1. amorphous Al$_2$O$_3$ with 7.2 OH/nm², MoCl5 adsorbed on a full inhibitor layer of methanethiol (bound by MeSH + OH* → CH3S* + H2O; 4.5 per nm²), lateral cell area: 1.11 nm²: r2SCAN+rVV10 (remark: one patch of a glass that a learned potential made; the slab has a lower form) nearest-neighbor distance from the molecule's Cl to surface H 2.14 Å, nearest-neighbor distance from the molecule's Cl to surface Al 2.43 Å, minimum Mo(molecule)–S(inhibitor) distance 2.41 Å, Mo height of the precursor above the pristine layer's top heavy atom 0.3 Å, net QTAIM (Bader) charge of the adsorbed species -0.66 e